When a nanosheet of CdO is calculated with PW91, the in-plane ⟨Y<sub>2D</sub>⟩ is 92.55 N/m.
When a nanosheet of CuInSe<sub>2</sub> is calculated with DFT (PBE), the in-plane ⟨Y<sub>2D</sub>⟩ is 19.19 N/m.
When a sheet of Si is calculated with LAK, the in-plane ⟨Y<sub>2D</sub>⟩ is 81.22 N/m.
We ran MACE-MPA-0+D3(BJ) (machine-learned potential) on a nanosheet of BP and found that its in-plane ⟨Y<sub>2D</sub>⟩ is 104.0 N/m.
We ran PW91 on a nanosheet of HfS<sub>2</sub> and found that its in-plane ⟨Y<sub>2D</sub>⟩ is 77.86 N/m.
We ran DFT-LDA on a sheet of InGaSe2 and found that its in-plane ⟨Y<sub>2D</sub>⟩ is 62.65 N/m.
We ran rSCAN on a nanosheet of CdI<sub>2</sub> and found that its in-plane ⟨Y<sub>2D</sub>⟩ is 24.31 N/m.
When a nanosheet of BiSbTe<sub>3</sub> is calculated with DFT-LDA, the in-plane ⟨Y<sub>2D</sub>⟩ is 60.00 N/m.
We ran RPBE on a nanosheet of SnSe<sub>2</sub> and found that its in-plane ⟨Y<sub>2D</sub>⟩ is 53.09 N/m.
We ran PET-OMAD-S (machine-learned potential) on a nanosheet of Au<sub>2</sub>SO<sub>4</sub> and found that its in-plane ⟨Y<sub>2D</sub>⟩ is 32.16 N/m.
When a nanosheet of SnSSe is calculated with DFT (PBE), the in-plane ⟨Y<sub>2D</sub>⟩ is 60.42 N/m.
We ran DFT-LDA on a nanosheet of GaSe and found that its in-plane ⟨Y<sub>2D</sub>⟩ is 74.59 N/m.